Simulation summary

Q: What does PBEsol give for the Sr2PtIn6 (10-10) surface (space group No. 164) (11.4 Å thin film) (remark: doubtful)?
A: The D(E) averaged from about 0.2 eV below to about 0.2 eV above EF is 0.488 states/eV per atom.

Q: What does HSE06 give for a (010)-oriented slab of Au2Zn2Al (~14 Å thick, indexed on the ordered crystal's axes, outermost Au replaced by Ni)?
A: The calculated bandgap is 0.0 eV.

Q: What does HSE06 give for the CsNaHgTe2 (100) surface (space group No. 119) (7.1 Å thin film)?
A: The γ_surf is 0.3 J/m2.

Q: What does r2SCAN give for neutral magnesium on the calcium site (Mg_Ca) (site 2 of 2) in Ca4Mg3H14 (space group No. 157) (63-atom simulation cell)?
A: The average outward relaxation of the first-neighbor shell around the defect is -0.079 Å and the maximum host-atom displacement Δr_max is 0.212 Å.

Task: estimate the LDA result for vanadium on the niobium site (site 2 of 2) in Ta2Nb3CN4 (space group No. 187) (1/12 substitution) (remark: doubtful: it includes the strain energy of another functional's geometry).
Answer: substitution energy E_sub 0.4 eV

Task: estimate the r2SCAN result for Au4Pd3 (space group No. 71).
Answer: ρ 16.07 g/cm3, average distance from each atom to its closest neighbor 2.829 Å, lattice parameter a 2.873 Å, b-axis lattice constant 3.958 Å, c 20.13 Å and mean bond length at the Pd site for 12-fold coordination 2.847 Å

Task: estimate the HSE06 result for Na2FeSe2 (space group No. 72) (remark: not the ground state).
Answer: calculated widest band gap in the vicinity of the Fermi level 1.843 eV, calculated HOMO-LUMO gap 1.843 eV and largest atomic spin magnetic moment 3.521 Bohr magnetons

Task: estimate the HSE06 result for a neutral vacancy on the silicon sublattice (V_Si) (6-fold site) in Pt2PdSi4 (space group No. 166) (28-atom cell, chemical potentials of the pure elements) (remark: doubtful: it includes the strain energy of another functional's geometry).
Answer: ΔEf 1.2 eV

Task: estimate the MS-PBEl result for palladium on the hafnium site (Pd_Hf) in δ-hafnium nitride (1/16 substitution).
Answer: D(E) averaged from about 0.4 eV below to about 0.4 eV above EF 0.283 states/eV per atom

Q: What does rVV10 give for a sheet of Al2S2Se (space group C2/m) (1 layer) (remark: doubtful)?
A: The reciprocal of the direction-averaged inverse hole effective mass is 0.425 m0.

Q: What does r2SCAN give for Sn6Ge2Te5Se3 (space group No. 71)?
A: The volume per atom is 29 Å^3/atom.

Task: estimate the LDA result for MgAuSb (space group No. 216).
Answer: D(E) averaged from about 0.2 eV below to about 0.2 eV above EF 0.189 states/eV per atom and avg. Fermi velocity vF 7.175 10⁵ m/s

Task: estimate the HSE06 result for a neutral vacancy on the tellurium sublattice (V_Te) (3-fold site) in LaZrTe3 (space group No. 12) (30-atom simulation cell).
Answer: D(E) averaged from about 0.4 eV below to about 0.4 eV above EF 0.456 states/eV per atom

Task: estimate the HSE06 result for neutral platinum on the rhodium site (Pt_Rh) in RhPtGa4 (space group No. 123) (48-atom simulation cell) (remark: doubtful).
Answer: D(E) averaged from about 0.4 eV below to about 0.4 eV above EF 0.385 states/eV per atom

Task: estimate the PBEsol result for the (001) surface of SrPd5Bi2 (space group Immm) (5.7 Å film).
Answer: γ_surf 1.1 J/m2

Q: What does PBEsol give for a neutral vacancy on the platinum sublattice (V_Pt) in PtNi3Al4 (space group No. 139) (32-atom simulation cell)?
A: The D(E) averaged from about 0.4 eV below to about 0.4 eV above EF is 0.432 states/eV per atom.